Simulation summary

With hybrid DFT (HSE06), we obtain for CdGa4Bi4Se in R3m (at 6 GPa) a calculated band gap of 0.00 eV. With hybrid DFT (HSE06), we obtain for Rh4NiFe5 in P3m1 a net spin moment of 1.93 μB per atom. With DFT (r2SCAN), we obtain for SiC in P-4m2 (-1% biaxial strain in the (001) plane) a near-Fermi-level density of states (DOS, window half-width ≈ 0.2 eV) of 0.226 states/eV per atom, a strain energy of 1.908 meV atom⁻¹ and an average in-plane stress (σ_xx + σ_yy)/2 (tensile > 0) of -3.081 GPa. Calculations on Rb3NiO2 in P4_2/mnm (+0.75% [110] uniaxial strain) with DFT (PBEsol) yield a near-Fermi-level density of states (DOS, window half-width ≈ 0.4 eV) of 0.469 states/eV per atom, a spin polarization around the Fermi energy of -98.03 %, a largest atomic spin magnetic moment of 0.753 μB, a strain energy of 0.221 meV atom⁻¹ and a uniaxial stress (tension positive) of 0.433 GPa.